Calculated properties

Crystal	Symmetry	Method	Remark	Result
trigonal K3H2Cl	P-3m1, trigonal	HISS	-	modulus of rigidity (Hill average) 10.16 GPa; Young's modulus (Voigt–Reuss–Hill average) 24.91 GPa; C11 27.23 GPa; C12 8.80 GPa; C13 9.17 GPa; C33 27.53 GPa
FrRb4H5	Immm	PET-MAD-S 1.6 (machine-learned potential)	-	modulus of rigidity (Hill average) 8.43 GPa; Young's modulus (Voigt–Reuss–Hill average) 20.59 GPa; VRH Poisson's ratio 0.221; longitudinal wave speed c_L in a polycrystal 2.678 km s⁻¹; polycrystalline transverse sound velocity 1.603 km s⁻¹; θ_D from the mean sound velocity 172.2 K
orthorhombic Zn2AlNO2	Cmc2_1, orthorhombic	MACE-MPA-0 (machine-learned potential)	-	modulus of rigidity (Hill average) 59.47 GPa; Young's modulus (Voigt–Reuss–Hill average) 156.0 GPa; VRH Poisson's ratio 0.312; longitudinal wave speed c_L in a polycrystal 6.704 km s⁻¹; polycrystalline transverse sound velocity 3.505 km s⁻¹; θ_D from the mean sound velocity 515.0 K
orthorhombic HfZrNi2GaSb	Fdd2, orthorhombic	SevenNet-l3i5 (machine-learned potential)	-	modulus of rigidity (Hill average) 37.04 GPa; Young's modulus (Voigt–Reuss–Hill average) 101.5 GPa; frequency of the highest optical mode at Γ in the computed cell 226.3 cm-1; ΔE_mix vs. I-42d Zr2Ni2GaSb and I-42d Hf2Ni2GaSb 0.827 meV atom⁻¹; VRH Poisson's ratio 0.370; longitudinal wave speed c_L in a polycrystal 4.551 km s⁻¹
triclinic ordered Rb0.5K0.5AgCl3	P-1, triclinic	BEEF-vdW	-	modulus of rigidity (Hill average) 4.87 GPa; Young's modulus (Voigt–Reuss–Hill average) 13.02 GPa; VRH Poisson's ratio 0.336; longitudinal wave speed c_L in a polycrystal 2.635 km s⁻¹; polycrystalline transverse sound velocity 1.310 km s⁻¹; θ_D from the mean sound velocity 137.4 K
monoclinic KRbSnI6 (potassium rubidium tin iodide)	Pc, monoclinic	MACE-MPA-0 (machine-learned potential)	-	modulus of rigidity (Hill average) 2.13 GPa; Young's modulus (Voigt–Reuss–Hill average) 5.89 GPa; frequency of the highest optical mode at Γ in the computed cell 144.5 cm-1; ΔE_mix vs. P21/c K2SnI6 and P21/c Rb2SnI6 0.788 meV atom⁻¹; VRH Poisson's ratio 0.383; longitudinal wave speed c_L in a polycrystal 1.660 km s⁻¹
orthorhombic Pd4Cu5 intermetallic	Immm, orthorhombic	PET-MAD-S 1.6 (machine-learned potential)	-	modulus of rigidity (Hill average) 54.88 GPa; Young's modulus (Voigt–Reuss–Hill average) 147.0 GPa; VRH Poisson's ratio 0.339; longitudinal wave speed c_L in a polycrystal 4.646 km s⁻¹; polycrystalline transverse sound velocity 2.293 km s⁻¹; θ_D from the mean sound velocity 324.8 K
orthorhombic Lu2Cu2SrPbSe6	Amm2, orthorhombic	DFT (PBEsol)	-	modulus of rigidity (Hill average) 16.23 GPa; Young's modulus (Voigt–Reuss–Hill average) 44.42 GPa; frequency of the highest optical mode at Γ in the computed cell 189.1 cm-1; ΔE_mix vs. Cmcm LuCuPbSe3 and Cmcm LuCuSrSe3 -0.457 meV atom⁻¹; VRH Poisson's ratio 0.368; longitudinal wave speed c_L in a polycrystal 3.204 km s⁻¹
cubic SrCaAuAg intermetallic	F-43m, cubic	MACE-MPA-0 (machine-learned potential)	-	modulus of rigidity (Hill average) 13.63 GPa; Young's modulus (Voigt–Reuss–Hill average) 35.90 GPa; C11 54.71 GPa; C12 21.64 GPa; C44 11.98 GPa; VRH Poisson's ratio 0.317
CaAuZn3	Cmcm	SevenNet-0 (machine-learned potential)	-	modulus of rigidity (Hill average) 9.74 GPa; Young's modulus (Voigt–Reuss–Hill average) 27.70 GPa; VRH Poisson's ratio 0.422; longitudinal wave speed c_L in a polycrystal 3.136 km s⁻¹; polycrystalline transverse sound velocity 1.155 km s⁻¹; θ_D from the mean sound velocity 144.5 K
monoclinic CuNi3Sn2Sb (copper nickel tin antimonide)	Cm, monoclinic	SevenNet-l3i5 (machine-learned potential)	-	modulus of rigidity (Hill average) 30.65 GPa; Young's modulus (Voigt–Reuss–Hill average) 83.61 GPa; VRH Poisson's ratio 0.364; longitudinal wave speed c_L in a polycrystal 4.143 km s⁻¹; polycrystalline transverse sound velocity 1.916 km s⁻¹; θ_D from the mean sound velocity 249.8 K
tetragonal ordered CsNa0.5Li0.5Se	P-4m2, tetragonal	PET-OMat-S+D3(BJ) (machine-learned potential)	-	modulus of rigidity (Hill average) 11.00 GPa; Young's modulus (Voigt–Reuss–Hill average) 28.08 GPa; C11 35.26 GPa; C12 13.67 GPa; C13 15.01 GPa; C33 30.58 GPa
Mg2CdSc6In3	C2/m	PET-MAD-S 1.6 (machine-learned potential)	-	modulus of rigidity (Hill average) 34.78 GPa; Young's modulus (Voigt–Reuss–Hill average) 87.20 GPa; frequency of the highest optical mode at Γ in the computed cell 280.6 cm-1; VRH Poisson's ratio 0.254; longitudinal wave speed c_L in a polycrystal 4.686 km s⁻¹; polycrystalline transverse sound velocity 2.691 km s⁻¹
tetragonal RbKNaReO4	I-4, tetragonal	DFT (PBEsol)	-	modulus of rigidity (Hill average) 18.14 GPa; Young's modulus (Voigt–Reuss–Hill average) 46.86 GPa; C11 85.63 GPa; C12 25.71 GPa; C13 25.89 GPa; C33 38.03 GPa
orthorhombic Pd4AgAu3Zn2 intermetallic	Amm2, orthorhombic	PET-OMAD-S (machine-learned potential)	-	modulus of rigidity (Hill average) 46.58 GPa; Young's modulus (Voigt–Reuss–Hill average) 127.4 GPa; frequency of the highest optical mode at Γ in the computed cell 223.1 cm-1; ΔE_mix vs. I4/mmm Pd2Au2Zn and I4/mmm Pd2Ag2Zn -8.624 meV atom⁻¹; VRH Poisson's ratio 0.368; longitudinal wave speed c_L in a polycrystal 4.014 km s⁻¹
tetragonal ordered Fe2CuAl1.5Ga1.5	I4/mmm, tetragonal	SevenNet-0 (machine-learned potential)	doubtful: it relaxed to a cell whose proportions differ from the given one's by over 8%	modulus of rigidity (Hill average) 34.18 GPa; Young's modulus (Voigt–Reuss–Hill average) 93.46 GPa; frequency of the highest optical mode at Γ in the computed cell 279.4 cm-1; VRH Poisson's ratio 0.367; longitudinal wave speed c_L in a polycrystal 4.777 km s⁻¹; polycrystalline transverse sound velocity 2.189 km s⁻¹